Calculated properties

formula, system, functional, remark, result
Pca2_1 HfO2 (011) slab in vacuum (8 cation layers), "bulk polarization along c, 1×2 supercell, F⁻ bound to the positive termination and F in place of O on the negative one, 1 of each per 74 Å² cell", r2SCAN+rVV10, not checked against measurements, mean bond length of F bound to 1 cation (at the polarization's positive face) 1.91 Å; mean Bader charge of F bound to 1 cation (at the polarization's positive face) -0.70 e; mean d(M–O_2c) at the P⁺ surface 1.99 angstrom; mean Bader charge q_B of μ_2-O at the surface on the positive side of the polarization -1.25 e; mean d(M–O_3c) at the P⁺ surface 2.12 angstrom; mean Bader charge q_B of μ_3-O at the surface on the positive side of the polarization -1.31 e
a free-standing (110) film of 8 cation layers cut from polar orthorhombic (Pca21) Hf0.5Zr0.5O2, "polar axis c, Hf and Zr in alternate planes, with 1 HF taken up on each face per 37 Å² cell", r2SCAN+rVV10, not checked against measurements, average bond length of surface F bonded to 1 cation 1.96 angstrom; average partial charge (Bader) on surface F attached to 1 cation -0.74 e; average surface M–O_3c bond length 2.10 angstrom; average Bader charge on surface O atoms bonded to 3 cations -1.30 e; average metal–OH bond length of surface μ_2-OH 2.20 angstrom; mean Bader charge of surface μ_2-OH -0.69 e
Pca2_1 ZrO2 (111) slab in vacuum (5 cation layers), "polar c axis, 2 O replaced with F (2 F per O) on each face of a 46 Å² surface cell", r2SCAN+rVV10, not checked against measurements; it may have no barrier to the lower form; only metastable, mean bond length of F bound to 1 cation (at the polarization's negative face) 1.89 Å; mean Bader charge of F bound to 1 cation (at the polarization's negative face) -0.67 e; mean cation–F bond length for 2-coordinate F on the negatively polarized surface 2.13 angstrom; mean net atomic charge from Bader analysis for fluorine bonded to 2 cations on the face at the negative end of the polarisation -0.76 e; mean cation–O bond length for 3-coordinate O on the negatively polarized surface 2.12 angstrom; mean net atomic charge from Bader analysis for oxygen bonded to 3 cations on the face at the negative end of the polarisation -1.31 e